According to r2SCAN+D3(BJ)-ATM, K3Ta2BiO9 in P-3m1 has an ε(0) of 42.2.

According to DFT (LDA), Ag<sub>2</sub>InAlS<sub>2</sub>Se<sub>2</sub> in P1 (remark: doubtful: it includes the strain energy of another functional's geometry) has a ΔH<sub>f</sub> of -0.53 eV per atom.

At the AK13 level, CaTlSeCl in R3m shows a one-third of the trace of the high-frequency dielectric tensor of 4.063, a directionally averaged long-wavelength refractive index of 2.016 and a signed birefringence (n<sub>ε</sub> − n<sub>ω</sub>) of -0.133.

At the r2SCAN+D3(BJ) level, Zr<sub>2</sub>Nb<sub>2</sub>CN in P2/m (remark: without LO-TO splitting) shows a highest-frequency Γ mode without LO–TO splitting of 640 cm^-1.

At the DFT-PBEsol level, BaSrGa<sub>2</sub>Si<sub>2</sub> in P4mm shows a calculated energy gap of 0.00 eV.

At the r2SCAN0 level, ScNiAs in F-43m (ε<sub>biax</sub> = -1.5% in the (001) plane) shows a calculated energy gap of 1.37 eV.

According to PET-OMat-S (machine-learned potential), YTiN<sub>2</sub> in R-3m has a volume per atom of 11.8 Å³/atom.

According to DD-r2SCANH, KMgSb in P6<sub>3</sub>/mmc has a calculated minimum vertical band gap of 1.988 eV.